Simulation summary

bare Ag(111) surface, ordered monolayer of the phosphonic acid C8H19O3P (R-PO(OH)2 → RPO3* + H2, R = octyl), 3.47 molecules per nm², 1 per cell | optB88-vdW on rev-vdW-DF2 geometries (remark: not checked against measurements) | reaction energy per molecule relative to the uncoated surface and gas-phase molecules (negative = favorable): -0.92 eV
bare Ta(110) surface, ordered monolayer of the sulfonic acid C12H26O3S (R-SO3H → RSO3* + ½ H2, R = dodecyl), 3.72 molecules per nm², 2 per cell | r²SCAN+rVV10 on rev-vdW-DF2 geometries (remark: not checked against measurements) | reaction energy per molecule relative to the uncoated surface and gas-phase molecules (negative = favorable): -3.72 eV | WF of the uncoated surface: 5.01 eV
bare GaN(10-10), ordered monolayer of the phosphonic acid C12H11O3P (R-PO(OH)2 → RPO3H* + H*, R = biphenyl-4-yl, H* on a surface anion), 3.04 molecules per nm², 1 per cell | r²SCAN+rVV10 on rev-vdW-DF2 geometries (remark: not checked against measurements; protons moved, so the layer isn't quite the equation's product) | reaction energy per molecule relative to the uncoated surface and gas-phase molecules (negative = favorable): -6.14 eV
bare rutile TiO2(110), ordered monolayer of the carboxylic acid C9H18O2 (R-COOH → RCOO* + H*, R = octyl, H* on a surface anion), 5.23 molecules per nm², 2 per cell | r²SCAN+rVV10 on rev-vdW-DF2 geometries (remark: not checked against measurements; sensitive to the slab's thickness; not every molecule is bonded to the surface; protons moved, so the layer isn't quite the equation's product) | reaction energy per molecule relative to the uncoated surface and gas-phase molecules (negative = favorable): -2.06 eV
(100)-oriented germanium (2x1 reconstruction, each dimer atom passivated by one hydrogen atom), ordered monolayer of the alkene C13H26O (Ge-H* + R-CH=CH2 → Ge-CH2CH2R*, R = 11-hydroxyundecyl), 3.13 molecules per nm², 1 per cell | BEEF-vdW on rev-vdW-DF2 geometries (remark: not checked against measurements) | reaction energy per molecule relative to the uncoated surface and gas-phase molecules (negative = favorable): -1.88 eV
bare tetragonal SrTiO3(001), TiO2-ended, ordered monolayer of the thiol C8H18S (R-SH → RS* + H*, R = octyl, H* on a surface anion), 4.95 molecules per nm², 3 per cell | BEEF-vdW on rev-vdW-DF2 geometries (remark: not checked against measurements; protons moved, so the layer isn't quite the equation's product) | reaction energy per molecule relative to the uncoated surface and gas-phase molecules (negative = favorable): -1.22 eV